Computed values

We ran TM on Ga5InP4Sb2 (space group #25) and found that its electron effective mass is 0.09 m_e.

When KMgCuO2 (space group P2/c) is calculated with GGA-PBEsol, the electron effective mass is 0.92 m_e.

When CuCNS (space group #186) (under +1.12% shear between [0001] and [11-20]) is calculated with PBEsol+D3(BJ), the electron effective mass is 0.84 m_e.

We ran mBJ on YLuTi2O7 (space group #5) (remark: doubtful) and found that its electron effective mass is 4.16 m_e.

We ran r2SCAN+D4 on Cd3Be5S4Se4 (space group #156) (under 8 GPa pressure) and found that its electron effective mass is 0.33 m_e.

When SrS3 (strontium trisulfide) (space group #41) (under biaxial strain of +1.2% in the (001) plane) is calculated with GGA-PBEsol (remark: doubtful: two programs disagree under PBEsol), the electron effective mass is 0.68 m_e.

We ran HSE06+D3(BJ) on Sn4TeS7 (space group P3m1) (-1.5% biaxial strain in the (0001) plane) and found that its electron effective mass is 0.42 m_e.

When delafossite copper indium oxide (space group #166) (under +3.38% shear between [0001] and [11-20]) is calculated with vdW-DF-cx, the electron effective mass is 0.49 m_e.

When r-BN (space group R3m) (at 1.5 GPa) is calculated with BEEF-vdW, the electron effective mass is 0.55 m_e.

When wurtzite cadmium telluride (space group #186) is calculated with GLLB-SC, the electron effective mass is 0.08 m_e. In experiments on CdTe (zincblende, F-43m), the electron mass is 0.1 m_e.

When CaCN2 (calcium cyanamide) (space group #194) is calculated with EV93, the electron effective mass is 0.77 m_e.

We ran r2SCAN+D3(BJ) on WS3 (tungsten trisulphide) (space group #60) and found that its electron effective mass is 0.40 m_e.